## tetragonal CaAu2F8 (I422), at 300 kelvin
r²SCAN results
grain-interior phonon thermal conductivity parallel to a at 100 nm grain size: 1.6 W m-1 K-1
b-axis lattice thermal conductivity of a single 100 nm grain: 1.6 W m-1 K-1
intragrain lattice thermal conductivity along c for a grain size of 100 nm: 2.4 W m-1 K-1

## MnCr2Se3S (Cm), at 300 K
r²SCAN results
grain-interior phonon thermal conductivity parallel to a at 100 nm grain size: 2.0 W m-1 K-1
b-axis lattice thermal conductivity of a single 100 nm grain: 4.8 W m-1 K-1
intragrain lattice thermal conductivity along c for a grain size of 100 nm: 2.7 W m-1 K-1

## monoclinic NiVO4 (C2/m), at 300 kelvin
r²SCAN+U results
grain-interior phonon thermal conductivity parallel to a at 100 nm grain size: 6.7 W m-1 K-1
b-axis lattice thermal conductivity of a single 100 nm grain: 8.4 W m-1 K-1
intragrain lattice thermal conductivity along c for a grain size of 100 nm: 3.8 W m-1 K-1

## CaTaO2N (Pmc21), at 300 K
r²SCAN results
grain-interior phonon thermal conductivity parallel to a at 100 nm grain size: 3.2 W m-1 K-1
b-axis lattice thermal conductivity of a single 100 nm grain: 2.5 W m-1 K-1
intragrain lattice thermal conductivity along c for a grain size of 100 nm: 3.4 W m-1 K-1

## CaTaF7 (P21/m), at 300 K
r²SCAN results
grain-interior phonon thermal conductivity parallel to a at 100 nm grain size: 1.1 W m-1 K-1
b-axis lattice thermal conductivity of a single 100 nm grain: 1.1 W m-1 K-1
intragrain lattice thermal conductivity along c for a grain size of 100 nm: 1.2 W m-1 K-1

## monoclinic ordered YAgTe1.5Se0.5 (Cm), at 300 kelvin
r²SCAN+rVV10 results
grain-interior phonon thermal conductivity parallel to a at 100 nm grain size: 0.71 W m-1 K-1
b-axis lattice thermal conductivity of a single 100 nm grain: 0.68 W m-1 K-1
intragrain lattice thermal conductivity along c for a grain size of 100 nm: 0.58 W m-1 K-1

## KCrV2O7 (P2/c), at 600 K
r²SCAN+U results
grain-interior phonon thermal conductivity parallel to a at 100 nm grain size: 0.80 W m-1 K-1
b-axis lattice thermal conductivity of a single 100 nm grain: 2.3 W m-1 K-1
intragrain lattice thermal conductivity along c for a grain size of 100 nm: 2.9 W m-1 K-1

## CaNi(AsO4)(OH) (P212121), at 600 K
r²SCAN+U results
grain-interior phonon thermal conductivity parallel to a at 100 nm grain size: 1.9 W m-1 K-1
b-axis lattice thermal conductivity of a single 100 nm grain: 1.7 W m-1 K-1
intragrain lattice thermal conductivity along c for a grain size of 100 nm: 2.0 W m-1 K-1

## monoclinic Sb2OSe2 (C2/m), at 300 kelvin
r²SCAN+rVV10 results
grain-interior phonon thermal conductivity parallel to a at 100 nm grain size: 0.61 W m-1 K-1
b-axis lattice thermal conductivity of a single 100 nm grain: 3.9 W m-1 K-1
intragrain lattice thermal conductivity along c for a grain size of 100 nm: 0.72 W m-1 K-1

## triclinic PbCuAsO4 (P-1), at 600 kelvin
r²SCAN results
grain-interior phonon thermal conductivity parallel to a at 100 nm grain size: 0.95 W m-1 K-1
b-axis lattice thermal conductivity of a single 100 nm grain: 0.78 W m-1 K-1
intragrain lattice thermal conductivity along c for a grain size of 100 nm: 0.91 W m-1 K-1

## triclinic neodymium orthoborate, at 300 kelvin
r²SCAN results
grain-interior phonon thermal conductivity parallel to a at 100 nm grain size: 2.4 W m-1 K-1
b-axis lattice thermal conductivity of a single 100 nm grain: 2.2 W m-1 K-1
intragrain lattice thermal conductivity along c for a grain size of 100 nm: 2.4 W m-1 K-1

## SrLaON (Pmma), at 600 K
r²SCAN results
grain-interior phonon thermal conductivity parallel to a at 100 nm grain size: 5.0 W m-1 K-1
b-axis lattice thermal conductivity of a single 100 nm grain: 2.7 W m-1 K-1
intragrain lattice thermal conductivity along c for a grain size of 100 nm: 2.7 W m-1 K-1

## Ba3SrCa2Te6 (C2/m), at 600 K
r²SCAN+rVV10 results
grain-interior phonon thermal conductivity parallel to a at 100 nm grain size: 1.6 W m-1 K-1
b-axis lattice thermal conductivity of a single 100 nm grain: 1.6 W m-1 K-1
intragrain lattice thermal conductivity along c for a grain size of 100 nm: 1.6 W m-1 K-1

## trigonal BaGe4O9 (barium tetragermanate) (P321), at 300 kelvin
r²SCAN results
grain-interior phonon thermal conductivity parallel to a at 100 nm grain size: 1.7 W m-1 K-1
b-axis lattice thermal conductivity of a single 100 nm grain: 1.7 W m-1 K-1
intragrain lattice thermal conductivity along c for a grain size of 100 nm: 4.8 W m-1 K-1

## tetragonal SrUP2S8 (P42/mbc), at 600 kelvin
r²SCAN+rVV10 results
grain-interior phonon thermal conductivity parallel to a at 100 nm grain size: 0.55 W m-1 K-1
b-axis lattice thermal conductivity of a single 100 nm grain: 0.55 W m-1 K-1
intragrain lattice thermal conductivity along c for a grain size of 100 nm: 0.92 W m-1 K-1

## rhombohedral Ba3YInS6 (R-3c), at 300 kelvin
r²SCAN+rVV10 results
grain-interior phonon thermal conductivity parallel to a at 100 nm grain size: 1.2 W m-1 K-1
b-axis lattice thermal conductivity of a single 100 nm grain: 1.2 W m-1 K-1
intragrain lattice thermal conductivity along c for a grain size of 100 nm: 1.8 W m-1 K-1